Relaxed structures from a DFT study of Nb on Si's site at the 90° Shockley partial in Si (Fd-3m)

They can include metastable forms and reference structures, such as a clean host or a free molecule. Learned potentials proposed many of the starting structures, and made any amorphous part.

The defect in the dipole's cell (NbSi575, net moment 1 μB), relaxed in r2SCAN:
576
Lattice="18.8433 -18.9121 -0.0004 21.0148 18.9121 -0.0003 0 0 15.3992" pbc="T T T"
Si 16.449 -13.003 0.041
Si 23.084 -12.993 0.043
Si 18.665 -12.21 0.035
Si 25.256 -12.158 0.038
Si 11.927 -9.867 0.026
Si 7.477 -6.664 0.046
Si 9.707 -5.794 0.043
Si 30.706 3.332 0.042
Si 30.715 5.76 0.036
Si 32.942 6.64 0.041
Si 26.255 9.05 0
Si 28.496 9.847 0.027
Si 21.753 12.21 0.032
Si 17.329 13.012 0.027
Si 23.969 12.995 0.044
Si 21.01 -16.155 0.096
Si 16.544 -15.362 0.077
Si 9.698 -3.376 0.065
Si 31.77 -2.862 0.09
Si 5.07 -2.751 0.104
Si 35.345 2.739 0.086
Si 8.652 2.901 0.127
Si 4.343 3.567 0.099
Si 17.222 15.36 0.069
Si 23.873 15.355 0.084
Si 19.403 16.161 0.078
Si 37.904 -0.398 0.151
Si 2.489 0.4 0.185
Si 35.618 0.382 0.188
Si 4.746 -0.394 0.256
Si 31.275 -0.598 0.507
Si 9.097 0.622 0.529
Si 11.367 0.633 1.423
Si 29.034 -0.618 1.494
Si 15.748 -0.393 1.696
Si 26.424 -3.595 1.826
Si 13.15 -3.475 1.824
Si 19.892 -3.543 1.838
Si 28.636 -2.905 1.807
Si 15.45 -2.74 1.822
Si 22.126 -2.739 1.836
Si 22.385 -0.387 1.791
Si 18.012 0.4 1.764
Si 24.63 0.409 1.761
Si 18.284 2.752 1.82
Si 24.96 2.752 1.843
Si 11.78 2.916 1.783
Si 13.994 3.606 1.803
Si 20.523 3.55 1.835
Si 14.052 5.947 1.841
Si 15.293 -9.845 1.926
Si 21.944 -9.848 1.919
Si 28.52 -9.796 1.87
Si 17.524 -9.059 1.916
Si 24.139 -9.041 1.911
Si 30.737 -6.786 1.867
Si 17.556 -6.695 1.878
Si 24.159 -6.698 1.875
Si 32.911 -5.966 1.947
Si 13.085 -5.858 1.878
Si 19.787 -5.903 1.873
Si 26.364 -5.931 1.855
Si 27.258 3.492 1.858
Si 20.629 5.909 1.869
Si 27.332 5.866 1.894
Si 16.253 6.729 1.854
Si 22.863 6.697 1.882
Si 9.687 6.801 1.863
Si 16.268 9.08 1.88
Si 22.897 9.061 1.917
Si 11.904 9.812 1.869
Si 25.13 9.842 1.929
Si 18.473 9.859 1.909
Si 18.433 12.212 1.945
Si 17.69 -16.149 2.008
Si 19.889 -15.355 2.01
Si 13.09 -13.027 1.973
Si 19.784 -12.999 1.966
Si 15.316 -12.216 1.96
Si 21.981 -12.202 1.961
Si 10.815 -9.035 1.953
Si 10.828 -6.628 1.956
Si 6.321 -5.893 1.977
Si 32.852 -3.637 2.001
Si 6.249 -3.519 2.015
Si 34.986 -2.762 2.015
Si 8.469 -2.652 2.026
Si 31.955 2.648 2.007
Si 5.442 2.767 2.034
Si 34.176 3.514 2
Si 7.57 3.662 2.04
Si 7.509 5.993 1.969
Si 29.596 6.613 1.951
Si 29.612 9.021 1.952
Si 25.107 12.214 1.963
Si 20.633 13.003 1.959
Si 20.527 15.359 1.997
Si 22.728 16.148 2.012
Si 1.399 -0.404 2.089
Si 38.996 0.401 2.07
Si 34.608 -0.418 2.168
Si 5.816 0.42 2.202
Si 32.328 0.316 2.345
Si 8.095 -0.312 2.387
Si 12.379 -0.301 3.421
Si 28.043 0.311 3.49
Si 25.75 -0.399 3.635
Si 14.673 0.412 3.596
Si 29.646 -3.748 3.749
Si 25.421 -2.742 3.742
Si 12.027 -2.646 3.74
Si 19.078 -0.396 3.704
Si 21.331 0.41 3.723
Si 14.999 2.758 3.722
Si 17.219 3.556 3.747
Si 10.776 3.761 3.736
Si 18.638 -9.844 3.846
Si 25.225 -9.825 3.841
Si 14.169 -9.052 3.847
Si 20.852 -9.05 3.839
Si 27.421 -9.049 3.797
Si 14.198 -6.67 3.808
Si 20.882 -6.691 3.802
Si 27.423 -6.73 3.782
Si 29.641 -6.051 3.781
Si 16.451 -5.903 3.798
Si 23.096 -5.888 3.795
Si 16.55 -3.539 3.755
Si 23.199 -3.532 3.76
Si 18.809 -2.749 3.759
Si 28.397 2.655 3.76
Si 21.605 2.762 3.762
Si 23.865 3.55 3.773
Si 17.315 5.919 3.783
Si 23.968 5.912 3.807
Si 10.78 6.066 3.776
Si 12.998 6.746 3.775
Si 19.537 6.702 3.798
Si 26.222 6.679 3.822
Si 13 9.066 3.796
Si 19.566 9.059 3.831
Si 15.197 9.842 3.826
Si 21.783 9.849 3.845
Si 21.008 -16.155 3.942
Si 16.557 -15.353 3.928
Si 16.457 -12.993 3.89
Si 23.083 -12.993 3.893
Si 18.672 -12.205 3.886
Si 25.255 -12.159 3.887
Si 11.931 -9.855 3.878
Si 7.477 -6.662 3.898
Si 9.707 -5.793 3.894
Si 9.698 -3.375 3.916
Si 31.776 -2.885 3.944
Si 35.361 2.753 3.936
Si 30.729 3.379 3.901
Si 4.341 3.566 3.947
Si 30.719 5.792 3.889
Si 32.951 6.659 3.893
Si 26.254 9.057 3.854
Si 28.496 9.849 3.878
Si 15.168 12.172 3.863
Si 21.751 12.209 3.88
Si 17.343 13 3.88
Si 23.968 12.993 3.892
Si 17.247 15.351 3.927
Si 23.87 15.354 3.931
Si 19.423 16.158 3.935
Si 5.068 -2.753 3.95
Si 37.954 -0.397 4.013
Si 2.486 0.4 4.017
Si 8.65 2.898 3.978
Si 4.743 -0.395 4.096
Si 35.698 0.398 4.059
Si 31.329 -0.61 4.331
Si 9.094 0.619 4.381
Si 29.089 -0.613 5.333
Si 11.363 0.632 5.276
Si 15.745 -0.392 5.549
Si 22.434 -0.386 5.634
Si 18.006 0.403 5.62
Si 24.706 0.4 5.595
Si 11.778 2.915 5.636
Si 28.52 -9.794 5.719
Si 30.735 -6.777 5.719
Si 17.56 -6.692 5.728
Si 24.166 -6.692 5.724
Si 13.085 -5.857 5.729
Si 19.793 -5.899 5.723
Si 26.372 -5.922 5.703
Si 26.438 -3.583 5.669
Si 13.149 -3.474 5.675
Si 19.901 -3.539 5.686
Si 28.654 -2.896 5.652
Si 15.449 -2.739 5.673
Si 22.138 -2.734 5.682
Si 24.978 2.748 5.687
Si 18.283 2.755 5.671
Si 27.276 3.482 5.689
Si 13.992 3.605 5.656
Si 20.523 3.553 5.691
Si 14.051 5.946 5.698
Si 20.628 5.912 5.722
Si 27.34 5.86 5.738
Si 16.254 6.724 5.72
Si 22.862 6.699 5.736
Si 9.686 6.802 5.713
Si 11.902 9.819 5.72
Si 13.098 -13.019 5.821
Si 19.789 -12.994 5.817
Si 15.323 -12.211 5.81
Si 21.986 -12.198 5.812
Si 15.297 -9.841 5.776
Si 21.948 -9.843 5.769
Si 17.528 -9.055 5.767
Si 10.816 -9.032 5.806
Si 24.144 -9.036 5.761
Si 10.828 -6.626 5.808
Si 32.92 -5.985 5.796
Si 6.319 -5.891 5.828
Si 32.868 -3.662 5.844
Si 7.508 5.993 5.819
Si 29.599 6.621 5.805
Si 29.612 9.027 5.806
Si 16.271 9.072 5.761
Si 22.896 9.062 5.769
Si 25.129 9.843 5.784
Si 18.476 9.853 5.762
Si 18.442 12.204 5.799
Si 25.105 12.215 5.816
Si 20.64 12.999 5.812
Si 17.701 -16.144 5.859
Si 19.897 -15.35 5.861
Si 6.246 -3.517 5.865
Si 34.996 -2.77 5.861
Si 8.467 -2.651 5.876
Si 1.433 -0.402 5.939
Si 39.051 0.412 5.918
Si 31.972 2.66 5.853
Si 5.44 2.767 5.883
Si 34.191 3.523 5.851
Si 7.568 3.661 5.889
Si 20.539 15.354 5.853
Si 22.736 16.147 5.864
Si 34.65 -0.421 6.006
Si 32.38 0.327 6.146
Si 5.804 0.419 6.051
Si 8.086 -0.312 6.238
Si 12.374 -0.303 7.271
Si 28.124 0.312 7.373
Si 14.667 0.41 7.447
Si 19.094 -0.396 7.549
Si 25.81 -0.401 7.494
Si 27.424 -9.042 7.647
Si 27.429 -6.722 7.631
Si 29.644 -6.032 7.635
Si 16.452 -5.903 7.647
Si 23.103 -5.883 7.645
Si 29.655 -3.726 7.604
Si 16.553 -3.538 7.604
Si 23.209 -3.527 7.607
Si 18.815 -2.748 7.607
Si 25.433 -2.737 7.588
Si 12.025 -2.647 7.591
Si 21.359 0.405 7.564
Si 28.416 2.657 7.597
Si 14.997 2.755 7.573
Si 21.617 2.758 7.612
Si 23.883 3.539 7.622
Si 17.218 3.55 7.6
Si 10.775 3.766 7.587
Si 17.319 5.909 7.639
Si 10.78 6.072 7.627
Si 12.997 6.758 7.628
Si 16.462 -12.992 7.74
Si 23.085 -12.991 7.744
Si 18.676 -12.202 7.737
Si 25.257 -12.155 7.738
Si 11.933 -9.858 7.729
Si 18.641 -9.842 7.697
Si 25.228 -9.821 7.691
Si 14.17 -9.054 7.697
Si 20.856 -9.047 7.69
Si 7.475 -6.66 7.748
Si 14.198 -6.671 7.658
Si 20.888 -6.688 7.652
Si 9.706 -5.792 7.745
Si 30.727 5.783 7.737
Si 23.972 5.903 7.656
Si 19.536 6.703 7.65
Si 26.228 6.663 7.671
Si 32.955 6.653 7.744
Si 26.256 9.047 7.705
Si 12.998 9.082 7.652
Si 19.568 9.061 7.686
Si 15.187 9.876 7.694
Si 21.784 9.851 7.698
Si 28.494 9.851 7.729
Si 21.753 12.211 7.735
Si 17.344 12.995 7.729
Si 23.969 12.996 7.746
Si 21.011 -16.153 7.795
Si 16.565 -15.35 7.78
Si 9.696 -3.374 7.766
Si 31.806 -2.91 7.784
Si 5.069 -2.751 7.804
Si 38.001 -0.394 7.844
Si 35.372 2.751 7.784
Si 8.649 2.901 7.828
Si 30.739 3.366 7.755
Si 4.343 3.568 7.798
Si 15.15 12.22 7.75
Si 17.25 15.338 7.775
Si 23.873 15.357 7.786
Si 19.425 16.156 7.784
Si 2.485 0.401 7.883
Si 35.769 0.408 7.869
Si 4.742 -0.394 7.955
Si 31.446 -0.624 8.121
Si 9.091 0.621 8.23
Si 11.36 0.632 9.124
Si 29.228 -0.599 9.225
Si 15.746 -0.394 9.394
Si 24.732 0.386 9.446
Si 26.453 -3.571 9.513
Si 13.149 -3.476 9.524
Si 19.903 -3.541 9.535
Si 28.665 -2.864 9.516
Si 15.449 -2.741 9.521
Si 22.143 -2.738 9.531
Si 22.446 -0.391 9.485
Si 18.009 0.399 9.461
Si 24.995 2.736 9.544
Si 18.286 2.75 9.52
Si 11.777 2.915 9.485
Si 27.303 3.455 9.538
Si 13.99 3.605 9.505
Si 20.524 3.551 9.535
Si 14.051 5.945 9.545
Si 15.29 -9.854 9.626
Si 21.951 -9.841 9.62
Si 28.525 -9.778 9.572
Si 17.522 -9.063 9.617
Si 24.148 -9.03 9.611
Si 17.557 -6.697 9.577
Si 24.174 -6.685 9.574
Si 30.738 -6.743 9.58
Si 13.085 -5.858 9.578
Si 19.791 -5.902 9.571
Si 26.381 -5.909 9.552
Si 27.345 5.843 9.594
Si 20.63 5.91 9.57
Si 29.596 6.619 9.644
Si 16.254 6.723 9.567
Si 22.864 6.698 9.582
Si 9.689 6.814 9.564
Si 16.272 9.071 9.607
Si 22.897 9.061 9.618
Si 11.904 9.846 9.574
Si 25.13 9.843 9.631
Si 18.474 9.859 9.615
Si 17.701 -16.148 9.713
Si 19.897 -15.351 9.713
Si 13.086 -13.055 9.671
Si 19.789 -12.995 9.668
Si 15.314 -12.23 9.66
Si 21.987 -12.196 9.663
Si 10.816 -9.034 9.654
Si 10.828 -6.627 9.658
Si 6.319 -5.89 9.679
Si 32.895 -5.879 9.682
Si 6.247 -3.517 9.717
Si 34.991 -2.791 9.703
Si 8.467 -2.65 9.727
Si 31.976 2.546 9.677
Si 5.443 2.771 9.734
Si 34.184 3.474 9.714
Si 7.571 3.667 9.74
Si 7.512 6 9.669
Si 29.612 9.027 9.655
Si 18.437 12.212 9.656
Si 25.107 12.215 9.665
Si 20.637 13.003 9.665
Si 20.536 15.358 9.707
Si 22.733 16.151 9.718
Si 32.789 -3.52 9.802
Si 1.415 -0.401 9.803
Si 34.801 -0.439 9.819
Si 39.02 0.405 9.794
Si 32.564 0.189 9.947
Si 5.809 0.422 9.905
Si 8.089 -0.311 10.089
Si 12.376 -0.303 11.119
Si 28.093 0.265 11.259
Si 14.67 0.409 11.293
Si 25.434 -2.78 11.45
Si 12.026 -2.647 11.44
Si 19.085 -0.399 11.391
Si 25.789 -0.449 11.364
Si 21.343 0.406 11.398
Si 14.998 2.755 11.42
Si 17.219 3.549 11.446
Si 10.775 3.765 11.435
Si 18.636 -9.849 11.546
Si 25.24 -9.804 11.54
Si 14.166 -9.062 11.546
Si 20.85 -9.053 11.539
Si 27.437 -9.009 11.497
Si 14.196 -6.677 11.507
Si 20.882 -6.694 11.501
Si 27.453 -6.678 11.484
Si 16.45 -5.907 11.496
Si 23.098 -5.894 11.495
Si 29.668 -5.947 11.488
Si 29.715 -3.614 11.466
Si 16.551 -3.542 11.452
Si 23.201 -3.54 11.46
Si 18.813 -2.751 11.453
Si 28.406 2.616 11.48
Si 21.613 2.757 11.456
Si 23.878 3.542 11.463
Si 17.32 5.909 11.485
Si 23.971 5.905 11.502
Si 10.781 6.071 11.475
Si 19.537 6.703 11.498
Si 26.227 6.667 11.515
Si 12.998 6.754 11.473
Si 12.999 9.077 11.493
Si 19.568 9.061 11.535
Si 15.187 9.872 11.533
Si 21.785 9.85 11.546
Si 21.013 -16.151 11.647
Si 16.56 -15.36 11.631
Si 16.454 -13.002 11.592
Si 23.091 -12.984 11.594
Si 18.669 -12.208 11.587
Si 25.264 -12.142 11.587
Si 11.927 -9.867 11.577
Si 7.476 -6.662 11.598
Si 9.707 -5.793 11.594
Si 9.697 -3.374 11.616
Si 31.67 -2.34 11.595
Si 35.371 2.726 11.64
Si 30.765 3.354 11.583
Si 4.346 3.573 11.649
Si 30.713 5.789 11.578
Si 32.951 6.638 11.59
Si 26.256 9.049 11.551
Si 28.495 9.849 11.579
Si 15.146 12.214 11.577
Si 21.753 12.211 11.584
Si 17.335 13.007 11.585
Si 23.969 12.996 11.595
Si 17.239 15.356 11.633
Si 23.872 15.356 11.636
Si 19.419 16.158 11.639
Si 5.069 -2.75 11.654
Si 37.958 -0.398 11.736
Si 2.485 0.403 11.736
Nb 30.748 0.524 11.681
Si 8.65 2.901 11.677
Si 4.742 -0.393 11.805
Si 35.698 0.379 11.795
Si 9.094 0.621 12.08
Si 11.364 0.632 12.974
Si 15.746 -0.394 13.243
Si 29.051 -0.597 13.273
Si 22.415 -0.393 13.316
Si 18.008 0.398 13.308
Si 24.682 0.394 13.284
Si 11.778 2.915 13.334
Si 28.524 -9.78 13.416
Si 30.733 -6.754 13.405
Si 17.553 -6.701 13.426
Si 24.162 -6.697 13.426
Si 13.085 -5.86 13.427
Si 19.787 -5.906 13.421
Si 26.366 -5.927 13.41
Si 26.433 -3.595 13.395
Si 13.149 -3.476 13.373
Si 19.896 -3.545 13.383
Si 32.756 -3.459 13.437
Si 28.636 -2.888 13.386
Si 15.45 -2.742 13.37
Si 22.135 -2.742 13.379
Si 18.286 2.749 13.367
Si 24.977 2.741 13.382
Si 27.28 3.467 13.407
Si 13.992 3.604 13.353
Si 20.524 3.55 13.382
Si 27.338 5.85 13.435
Si 14.052 5.945 13.392
Si 20.63 5.91 13.418
Si 16.254 6.723 13.413
Si 22.864 6.698 13.43
Si 9.689 6.813 13.41
Si 16.271 9.071 13.448
Si 11.904 9.837 13.412
Si 13.071 -13.067 13.522
Si 19.786 -12.998 13.517
Si 15.302 -12.239 13.51
Si 21.984 -12.2 13.512
Si 15.284 -9.861 13.475
Si 21.946 -9.847 13.468
Si 17.517 -9.068 13.466
Si 10.815 -9.038 13.503
Si 24.142 -9.039 13.461
Si 10.828 -6.629 13.506
Si 6.32 -5.891 13.528
Si 32.867 -5.839 13.454
Si 31.927 2.557 13.544
Si 34.159 3.458 13.538
Si 7.512 6 13.517
Si 29.595 6.607 13.506
Si 29.612 9.019 13.501
Si 22.898 9.061 13.466
Si 25.13 9.843 13.479
Si 18.474 9.86 13.463
Si 18.436 12.213 13.502
Si 25.107 12.214 13.513
Si 20.637 13.002 13.513
Si 17.698 -16.149 13.565
Si 19.894 -15.353 13.563
Si 6.248 -3.517 13.566
Si 34.956 -2.754 13.551
Si 8.468 -2.65 13.577
Si 39.024 0.405 13.649
Si 5.444 2.77 13.584
Si 7.571 3.666 13.589
Si 20.533 15.357 13.556
Si 22.732 16.149 13.568
Si 1.417 -0.403 13.655
Si 34.507 -0.43 13.681
Si 32.116 0.146 13.778
Si 5.811 0.422 13.754
Si 8.091 -0.311 13.938
Si 12.379 -0.303 14.969
Si 27.915 0.321 15.107
Si 14.673 0.409 15.143
Si 19.083 -0.398 15.241
Si 25.671 -0.407 15.228
Si 27.421 -9.049 15.347
Si 27.423 -6.732 15.335
Si 29.642 -6.056 15.335
Si 16.45 -5.906 15.346
Si 23.09 -5.895 15.345
Si 29.649 -3.756 15.311
Si 16.55 -3.541 15.302
Si 23.186 -3.54 15.314
Si 18.812 -2.751 15.304
Si 25.402 -2.754 15.301
Si 12.027 -2.647 15.289
Si 21.341 0.406 15.251
Si 28.365 2.645 15.338
Si 14.999 2.755 15.269
Si 21.609 2.758 15.305
Si 17.22 3.548 15.295
Si 23.872 3.543 15.313
Si 10.777 3.766 15.284
Si 17.32 5.907 15.331
Si 10.782 6.073 15.322
Si 19.538 6.702 15.347
Si 12.999 6.756 15.32
Si 12.998 9.079 15.337
Si 18.633 -9.85 15.396
Si 25.225 -9.825 15.39
Si 14.165 -9.06 15.395
Si 20.848 -9.055 15.388
Si 14.196 -6.676 15.356
Si 20.877 -6.696 15.351
Si 23.97 5.906 15.351
Si 26.225 6.668 15.365
Si 19.568 9.06 15.382
Si 21.785 9.849 15.395
Si 15.179 9.895 15.358
Si 15.132 12.248 15.376
